We ran B3LYP-D4/C-PCM with no outer waters on [Fe(C2H3O3)(H2O)4]2+ in water (octahedral, sextet, ligand bound by 1 alcohol O and 1 carboxyl O, protonated at carboxyl O; ligand, in any protonation state: glycolate) and found that its length of the O–H bond to the most positive H atom is 0.973 Å, its zero-point vibrational energy is 407.7 kJ/mol and its CN of Fe is 6. When aqueous [MoO2Cl2(OH)(H2O)]⁻ (distorted octahedral, singlet) is calculated with B3LYP-D4/C-PCM with no outer waters, the length of the O–H bond to the most positive H atom is 0.971 Å, the zero-point vibrational energy is 121.4 kJ/mol and the CN of Mo is 6.